Calculated properties

When Sc at the Zn position (Sc_{Zn}) in MgZnSe₂ in P4̄m2 (an ordered alloy) is calculated with DFT-HSE06, the nearest-neighbour Sc–Se distance, charge state 0 is 2.61 Å and the off-center displacement of Sc (charge state 0) is 0.01 Å.